Computed values

fcc iron (Fm3̄m, no. 225) was studied in PBE (remark: not the ground state), where its average DOS within approximately ±0.2 eV of the Fermi level equals 1.482 states/eV per atom, its average v_F equals 3.761 10⁵ m/s, its degree of spin polarisation around E_F equals 13.28 %, its G_VRH equals 141.0 GPa, its modulus of elasticity (Hill average) equals 346.1 GPa and its elastic constant C11 equals 337.8 GPa. As measured, Fe (Fm-3m) has a Young's modulus of 120 GPa (austenite (fcc), 1185 K, dynamic technique) and a C11 of 154 GPa (γ (fcc), single crystal, 1428 K, adiabatic, approximate). As measured, Fe (α, bcc, Im-3m) has a shear modulus of 84 GPa.

NaNbO3 (R3m) was studied in LDA, where its calculated band gap equals 2.4 eV. As measured, NaNbO3 (perovskite, Pbcm) has a band gap of 3.3 eV.

TiSnS4 (P3m1) (at 1.5 GPa) was studied in PBE+rVV10L (remark: doubtful: the gap is so narrow that the bands may be inverted), where its effective mass of electrons equals 0.67 m₀.

cubic tantalum arsenide (Fm3̄m, no. 225) was studied in SCAN, where its average DOS within approximately ±0.2 eV of the Fermi level equals 0.763 states/eV per atom.

Within MACE-MPA-0 (machine-learned potential), rhombohedral tin titanium nitride (SnTiN₂) (R3̄m, no. 166) is found to have an elastic constant C11 of 237.7 GPa, an elastic constant C12 of 87.99 GPa, an elastic constant C13 of 62.45 GPa, an elastic constant C33 of 216.9 GPa and an elastic constant C44 of -16.21 GPa.

Within MACE-MPA-0 (machine-learned potential), orthorhombic titanium vanadium oxide (Ti₃VO₈) (Cmmm, no. 65) (biaxially strained by -2.4% in the (100) plane) is found to have an average volume per atom of 10 Å3/atom.

orthorhombic Br5 Cd1 Cl1 Cs2 Sn1 (Amm2, no. 38) (at the lattice parameters of Cs₂PbSnBr₅Cl) was studied in PBEsol, where its effective mass of electrons equals 0.30 m₀.

LaLuAl2O6 (I-42m) was studied in HSE06, where its calculated band gap equals 5.4 eV.

A sheet of FeBr2 (+2% biaxial strain in its plane) was studied in MACE-MPA-0 (machine-learned potential), where its min. optical phonon freq. at Γ (imag. as negative) equals 76.54 1/cm.

CsCl-type IrAl (2 GPa) was studied in PBE, where its average v_F equals 4.436 10⁵ m/s, its isotropically averaged Drude plasma energy equals 4.375 eV and its direction-averaged ρλ equals 22.96 10⁻¹⁶ Ω m².

Within MACE-MPA-0+D3(BJ) (machine-learned potential), LaYO3 (P3m1) (+4.5% biaxial strain in the (10-10) plane) is found to have an E(ε) − E(0) of 13.77 meV per atom and an average of the two in-plane principal stresses (tension taken as positive) of 3.435 GPa.

orthorhombic V₁₂AlSn₃ intermetallic (Pmmm, no. 47) (+2.25% biaxial strain parallel to (100), zero out-of-plane strain) was studied in r2SCAN (remark: doubtful), where its average DOS within approximately ±0.4 eV of the Fermi level equals 1.176 states/eV per atom.

hexagonal niobium tungsten selenide (NbWSe₄) (P6̄m2, no. 187) was studied in LDA, where its average DOS within approximately ±0.2 eV of the Fermi level equals 0.461 states/eV per atom.

monoclinic Mn₂Fe₃ intermetallic (C2/m, no. 12) was studied in PBE, where its E_form equals 0.1 eV/atom.

monoclinic lithium niobate (C2/m, no. 12) (-0.8% [100] uniaxial strain) was studied in PBEsol, where its lattice parameter a equals 4.979 Å, its b lattice parameter equals 9.649 Å, its c lattice constant equals 5.034 Å, its D_calc equals 4.149 g/cc, its average nearest-neighbor distance equals 1.968 Å and its smallest first-neighbour distance of lithium equals 2.048 Å. Measurements on unstrained LiNbO3 (ilmenite, R3c) find a density of 4.628 g/cm³ (single crystal).

monoclinic ordered Ge₀.₂₅Si₀.₇₅O₂ (P2/m, no. 10) (-2.4% [100] uniaxial strain) was studied in PBEsol, where its effective mass of electrons equals 0.47 m₀.

Within MACE-MPA-0 (machine-learned potential), pyrochlore cadmium pyroantimonate is found to have an average volume per atom of 13 Å3/atom.

Within SevenNet-0 (machine-learned potential), monoclinic palladium nickel platinum germanide (Pd₂NiPtGe₄) (Pm, no. 6) is found to have an E_form of -0.4 eV/atom.

hexagonal Gd2O3 (P-3m1) (-1% uniaxial strain along [11-20]) was studied in PBEsol, where its lattice parameter a equals 3.716 Å, its c lattice constant equals 5.846 Å, its D_calc equals 8.685 g/cc, its average nearest-neighbor distance equals 2.293 Å, its smallest first-neighbour distance of oxygen equals 2.226 Å and its longest O–neighbour distance in the first coordination sphere equals 2.623 Å. When unstrained Gd2O3 (Ia-3) is measured, the density is 7630 kg/m³, or 7.63 g/cm³.

orthorhombic strontium yttrium tantalate (Amm2, no. 38) was studied in SevenNet-0 (machine-learned potential), where its min. optical phonon freq. at Γ (imag. as negative) equals 17.82 1/cm.

L12 ScIr₃ (Pm3̄m, no. 221) (at the lattice parameters of ScPt₃) was studied in PET-OMat-S (machine-learned potential), where its min. optical phonon freq. at Γ (imag. as negative) equals 92.55 1/cm.

Within rSCAN, LuPt5 (P6/mmm) is found to have an average DOS within approximately ±0.2 eV of the Fermi level of 0.684 states/eV per atom.

Within PBEsol, hexagonal IrCu intermetallic (P6̄m2, no. 187) (at the lattice parameters of CoCu) is found to have an average DOS within approximately ±0.2 eV of the Fermi level of 0.864 states/eV per atom and an average v_F of 3.971 10⁵ m/s.

Sc2GaAlN4 (Cm) (-4.5% biaxial strain in the (001) plane, other dimensions held) was studied in PBE, where its E(ε) − E(0) equals 76.48 meV per atom and its average of the two in-plane principal stresses (tension taken as positive) equals -28.96 GPa.